Q: What does DFT (r2SCAN) give for O-site vacancy in 1:1 In:Zn amorphous oxide (cation atomic ratio) (averaged over sites) (remark: a learned potential made the glass; not checked against measurements)?
A: The smallest single-jump barrier for the vacancy to move, charge +2 is 0.56 eV.

Q: What does hybrid DFT (HSE06) give for interstitial H in amorphous InGaZnO4 (cooled at 3 K/ps) (mean over 4 sites with 2 Zn around the site) (remark: a learned potential made the glass; not checked against measurements; in r2SCAN it would probably ionise first at some sites)?
A: The Ea,min of a single metal-to-metal H hop, q = -1 is 0.70 eV.

Task: estimate the HSE06 (relaxed in HSE06) result for an O vacancy holding one H in amorphous In-Zn oxide (In:Zn = 1:5) (mean over sites) (remark: a learned potential made the glass; not checked against measurements).
Answer: Ea,min of a single metal-to-metal H hop, q = +1 1.24 eV

Q: What does hybrid DFT (HSE06) give for a V_O+2H complex in a-GaZnO (Ga:Zn = 5:1) (averaged over sites) (remark: a learned potential made the glass; not checked against measurements)?
A: The Ea,min of a single metal-to-metal H hop, q = 0 is 0.90 eV, the min. single-hop barrier (2 metal-bound H → 1 metal-bound H + OH, charge 0) is 1.47 eV and the lowest single-hop energy barrier to association of two cation-bound H atoms into H₂ at net charge 0 is 1.48 eV.